| formula | symmetry | theory | result |
|---|---|---|---|
| K2SbF5 | Cmcm | HSE06 | calculated direct band gap 6.24 eV |
| Se-doped Al24Ga24N48 | - | HSE (32% exact exchange) | energy of formation from the unstrained binaries 11 meV per cation |